r2SCAN+rVV10 run on CoNiCuAl2(11-20) in P3m1, 3.9 Å slab finished: electronic density of states near the Fermi level (within about 0.2 eV) = 0.674 states/eV per atom
vdW-DF3-opt1 run on 2H-TaS2 in P63/mmc, Si substituting for S, 1 in 16 finished: electronic density of states near the Fermi level (within about 0.4 eV) = 0.645 states/eV per atom
DFT-r2SCAN run on Pb7S5Se2 in P-1, Au on the Pb site (Au_Pb) (site 1 of 4), site fraction 1/14 finished: a-axis lattice constant = 4.219 angstrom, lattice constant b = 9.568 angstrom, unit-cell parameter c = 10.43 angstrom, average distance from the impurity site to the 6 nearest atoms = 2.978 angstrom, relative change in volume per atom = -1.384 %
DFT-HSE06 run on YFeF6(100) in C2/m, 10.5 Å slab finished: maximum local spin moment = 4.353 μB
DFT-r2SCAN run on nickel(II) selenide (NiSe) in P-3m1, neutral Ni vacancy (V_Ni), 36-atom cell, Ni-rich growth conditions (remark: doubtful: it includes the strain energy of another functional's geometry) finished: E_f = 0.99 eV
DFT-PBEsol run on LaIr in P63/mmc finished: cell volume per atom = 24.3 A^3/atom
r2SCAN+SOC run on Sc6PtBi2 in P31m, neutral Sc self-interstitial (Sc_i), pure-element reservoirs, 27-atom supercell (remark: doubtful: it includes the strain energy of another functional's geometry) finished: E_f = 2.53 eV
PET-OMAD-S (machine-learned potential) run on Sr3In4Ge2 in C2/m finished: K0 = 39 GPa
HSE12s run on RhTaO4(001) in P2/c, 10.2 Å slab finished: calculated lowest direct band-gap energy E_dir = 2.784 eV
PET-MAD-S 1.6 (machine-learned potential) run on Zr2AuGe2 in P4/mbm, Ti on the Zr site (Ti_Zr), site fraction 1/12 finished: energy of substitution = 0.69 eV
r2SCAN+D4 run on delafossite CuAlO2 in R-3m, P substituting for O, 1 in 14 finished: net magnetic moment of the simulation cell (spin only) = 1 μB, maximum local spin moment = 0.231 μB
DFT-PBEsol run on Sc4IrNi2 in R-3m, (0001) surface, 14.4 Å film finished: E_surf = 1.07 J/m2